First-principles data

crystal, space group, system, theory, remark, result, measured
moissanite-6H (SiC), -, "neutral O(i) center, supercell of 48 atoms, under silicon-rich conditions", DFT (PBEsol), -, defect formation enthalpy ΔHf 0.88 eV, -
NiPt2Co, Pmmm, -, DFT (PBE), without LO-TO splitting, highest phonon wavenumber at q = 0 (without LO–TO splitting) 224 cm^-1, -
TlScSe2(11-20), R-3m, 5.9 Å thick layer, PET-MAD-S 1.6 (machine-learned potential), -, surface energy 0.67 J/m², -
AlNa3GeSe(010), Ima2, 20.6 Å thick layer, PBEsol+D3(BJ), doubtful: it includes the strain energy of another functional's geometry, surface energy 0.51 J/m², -
NiAs-type MgTe, P63/mmc, "(10-10) surface, 7.2 Å film", PBE+D4, -, surface energy 0.61 J/m², -
α-quartz BeF2(0001), P3_121, 10.6 Å thick layer, PBE+D3, doubtful: it includes the strain energy of another functional's geometry, surface energy 0.94 J/m², -
TaNbTc2, Fm-3m, "(110) surface, 9.0 Å film", DFT (PBEsol), doubtful: it includes the strain energy of another functional's geometry, surface energy 3.21 J/m², -
TiGeO4, Pnc2, "Al(Ti) center, 1 out of 4", RPBE, doubtful: it includes the strain energy of another functional's geometry, substitution energy E_sub 2.67 eV, -
InZnScO4, R3m, "neutral V(Sc) center, 28-atom supercell", DFT (PBE), -, total magnetic moment per cell 3 μ_B; highest spin magnetic moment among all atomic sites 0.585 μ_B, -
Al2O3, R-3, -, HSE06@PBE, -, computed smallest direct gap 7.762 eV, "Al2O3 (α (sapphire), R-3c): band gap = 8.8 eV"
NbSi3C4, R3m, "neutral V(C) center (site 2 of 4), 32-atom supercell", r2SCAN meta-GGA, -, average outward movement of the atoms coordinating the defect site -0.133 Å; largest atomic shift in the host crystal 0.179 Å, -
Ge5Si4C3, Cm, -, DFT-LDA, doubtful: it includes the strain energy of another functional's geometry, formation energy per atom 0.33 eV per atom, -